Calculated properties

Calculations on rhombohedral ordered Ga0.5Al0.5Sb [R3m, rhombohedral] with PET-OMat-S (machine-learned potential) yield a mean atomic volume of 30.1 Å³ per atom.
With DFT-PBEsol, we obtain for O substituting for N (site 1 of 2) in orthorhombic MgSiN2 (site fraction 1/16) a cell parameter a of 5.295 Å, a unit-cell edge length b of 6.501 Å, a c-axis lattice parameter of 5.025 Å, a ⟨dNN⟩ (dopant site, 2-fold coordination) of 1.809 Å and a ΔV_atom/V_atom of 1.456 %.
With PET-MAD-S 1.6 (machine-learned potential), we obtain for neutral antisite Ga on the In sublattice (site 2 of 4) in a sheet of Ga2In4Se5S (relative to the pure elements, supercell of 36 atoms) a defect formation energy of -0.04 eV.
Calculations on the (11-20) facet of hexagonal ordered Hf0.5Ti0.5N [P-6m2, hexagonal] (6.1 Å thin film) with DFT-PBE yield a vacuum work function of 3.77 eV.
With PBE+D3(BJ), we obtain for an atomically thin sheet of monoclinic SnGeS2Se2 [Pm, monoclinic] (1L) (remark: doubtful) a VBM depth below vacuum of 6.10 eV.
With DFT (r2SCAN), we obtain for orthorhombic Be3Cd2Mg3S8 [Cmm2, orthorhombic] (remark: doubtful) a directional harmonic mean hole mass ⟨1/mh*⟩⁻¹ of 0.646 m0.
With SevenNet-l3i5 (machine-learned potential), we obtain for hexagonal ordered TaAs0.5P0.5 [P-6m2, hexagonal] a lowest zone-centre optic mode frequency (negative when imaginary) of 122.3 1/cm.
With revPBE, we obtain for rhombohedral BiVLiNaO6 [R3, rhombohedral] a mean atomic volume of 13.9 Å³ per atom.